Computed values

r2SCAN meta-GGA gives O at the Σ19 (116)[1-10] symmetric tilt grain boundary in bcc W (one solute atom per 0.62 nm²) (remark: not checked against measurements; the host has moments that may be an artifact) an interstitial free-surface segregation energy relative to bulk W, solute left where the cleavage places it (negative when bound) of -5.03 eV.
LDA on r2SCAN+rVV10 geometries gives a shorted MIM structure with cobalt-terminated CoAl(001) plates and a (001)-oriented P4mm PbZr0.5Ti0.5O3 insulator (16 cation planes thick, ending in (Zr,Ti)O2 below and PbO above, ordered alloy, CsCl-type CoAl strained to fit the film, abrupt single-domain model, polarized toward the top interface) (remark: not checked against measurements; sensitive to spin; a band edge may be pinned at the Fermi level) a normal component of the electric field within the film (negative if directed against the polarisation) of -2.6 MV/cm.